DFT results

At the r²SCAN+rVV10 level, a monoclinic ZrO2(110)/TeO3(11-20) junction shows a work of separation W_sep of 2.23 J m-2, a shortest interfacial contact distance of 1.96 Å and an interfacial dipole energy of -4.05 eV.
According to r²SCAN+rVV10, a HfN(100)/LiPb(10-11) junction has a work of separation W_sep of 1.48 J m-2, a shortest interfacial contact distance of 3.12 Å and a V_CPD of -1.78 eV.
According to r²SCAN, Rh3InSn (R-3m) has a bulk elastic modulus of 148 GPa.
According to r²SCAN, LiZn2InO4 (R-3m) has a theoretical E_gap of 1.82 eV.
According to r²SCAN+rVV10 with HSE06 band edges, SrSe(100)/SrS2(001) has a valence band discontinuity ΔEv (positive if higher in SrSe) of 1.35 eV and a conduction band discontinuity ΔEc (positive if higher in SrSe) of 1.92 eV.
At the r²SCAN+rVV10 with HSE06 band edges level, R-3m PdCoO2(01-12) on F-43m ZnS(110), fit 3 (remark: this method failed a lab check: a barrier's change between two metals on one substrate) shows a φBn of 1.74 eV and a φBp of 1.66 eV.
At the r²SCAN+rVV10 level, P63/mmc WB2(0001) on 4H SiC(0001)A shows a shortest interfacial contact distance of 2.26 Å.
At the r²SCAN+rVV10 with HSE06 band edges level, P-3m1 MgCl2(0001) on P-3m1 BaMg2Sb2(0001) shows a valence band discontinuity ΔEv (positive if higher in MgCl2) of -5.25 eV and a conduction band discontinuity ΔEc (positive if higher in MgCl2) of 0.583 eV.